First-principles data

NaPd3O4 (Pm-3n) by PBE (remark: doubtful) → density of states within about 0.4 eV of the Fermi energy 0.492 states/eV per atom